First-principles data

According to a photovoltaic cell's simulation (drift-diffusion, with HSE06's gap and AMSET on r2SCAN's bands), SnAlGaMgAs4 (Pc) has a solar-to-electric conversion efficiency of 17.5 %, a FF under sunlight of 77 %, a short-circuit responsivity under the solar spectrum of 333 mA/W and an open-circuit photovoltage under sunlight of 0.68 V.
At the a photovoltaic cell's simulation (drift-diffusion, with HSE06's gap and AMSET on r2SCAN's bands) level, InZnMgAgTe4 (I-4) (light: sun, lifetime: 1, gap: HSE06, bands: semilocal) shows a solar-to-electric conversion efficiency of 18.6 %, an open-circuit photovoltage under sunlight of 0.86 V, a short-circuit responsivity under the solar spectrum of 272 mA/W and a FF under sunlight of 79 %.
At the a photovoltaic cell's simulation (drift-diffusion, with HSE06's gap and AMSET on r2SCAN's bands) level, PtI2Br2 (Cmmm) shows a solar-to-electric conversion efficiency of 7 %, a FF under sunlight of 62 %, a short-circuit responsivity under the solar spectrum of 358 mA/W and an open-circuit photovoltage under sunlight of 0.32 V.
At the a photovoltaic cell's simulation (drift-diffusion, with HSE06's gap and AMSET on r2SCAN's bands) level, GaSc2Sr2BaLiAs2O5 (I-4m2) (light: sun, lifetime: 1, gap: HSE06, bands: semilocal) shows a solar-to-electric conversion efficiency of 16.3 %, an open-circuit photovoltage under sunlight of 0.99 V, a short-circuit responsivity under the solar spectrum of 205 mA/W and a FF under sunlight of 80 %.
According to a photovoltaic cell's simulation (drift-diffusion, with HSE06's gap and AMSET on r2SCAN's bands), LiMg2BiTe (R3m) (light: sun, lifetime: 1, gap: HSE06, bands: semilocal) has a solar-to-electric conversion efficiency of 10.5 %, an open-circuit photovoltage under sunlight of 0.38 V, a short-circuit responsivity under the solar spectrum of 417 mA/W and a FF under sunlight of 66 %.